NaCaLuH6 (space group P-6), +1.6% biaxial strain in the (11-20) plane; optB86b-vdW (remark: doubtful); direction-averaged hole mass mh (harmonic mean): 1.320 mₑ
PdFe2Te4 (space group C2/m); rMS-RPBEl; net magnetization: 0.37 μ_B/atom
Mo5Re (space group C2/m); MACE-MPA-0 (machine-learned potential); polycrystalline shear modulus in the Voigt-Reuss-Hill approximation: 111.2 GPa; E_VRH: 297.9 GPa; polycrystalline Poisson's ratio ν (Hill average): 0.340; vL (polycrystal): 6.215 km/s; transverse sound velocity vt of the polycrystalline aggregate: 3.059 km/s; Debye temperature from elastic constants: 410.0 K
TiPtS2Se2 (space group P-3m1); v2-sregTM; N(E) within ~0.4 eV of EF: 0.268 states/eV per atom